Simulation summary

Q: What does PBE0-D3(BJ)//ωB97X-D3(BJ) give for the reaction CHCl2Br(g) → CHClBr(g) + Cl(g) (remark: not checked against measurements)?
A: The energy required to break the bond at T = 0 K is 3.09 eV.

Task: estimate the CCSD(T)//ωB97X-D3(BJ) result for the reaction ZrCl2Br(g) → ZrCl2(g) + Br(g) (remark: not checked against measurements).
Answer: energy required to break the bond at T = 0 K 4.60 eV

Q: What does PBE0-D3(BJ)//ωB97X-D3(BJ) give for the gas-phase dissociation BF(OH)2 → B(OH)2 + F (remark: not checked against measurements)?
A: The energy required to break the bond at T = 0 K is 7.03 eV.

Task: estimate the B2GP-PLYP-D3(BJ)//ωB97X-D3(BJ) result for the gas-phase dissociation ZnMe(SiCl3) → ZnMe + SiCl3 (remark: not checked against measurements).
Answer: energy required to break the bond at T = 0 K 3.07 eV